## Si(100)-(2×1) surface with every surface dimer terminated by one H per atom, etch step (*Si)2(*SiH)SiH + HF(g) + H2O(g) → (*Si)2SiHF + *SiH2 + H2O(g) (HF breaking the Si-Si dimer bond, with H2O as the proton's relay), 1.18 nm² cell
transition-state theory on r2SCAN+rVV10 results
remark: this method missed its lab check on barriers
log10 of the rate constant of crossing the barrier in s⁻¹ (from the adsorbed state, 25 °C): -9.6
log10 of the rate constant of crossing the barrier in s⁻¹ (from the adsorbed state, 250 °C): -0.9
log10 of the rate constant of crossing the barrier in s⁻¹ (from the adsorbed state, 600 °C): 3.6